DFT results

* NiFe3O6 (#65), uniaxial strain ε = -4.5% along [001]: r²SCAN unit cell dimension a 7.343 Å, cell parameter along the b axis 9.741 Å, c lattice constant 2.809 Å, D_calc 5.325 g/cc, average nearest-neighbour interatomic distance 1.849 Å, smallest first-neighbour distance of iron 1.784 Å
* HfInSn (#63): PET-MAD-S 1.6 (machine-learned potential) bulk elastic modulus 84 GPa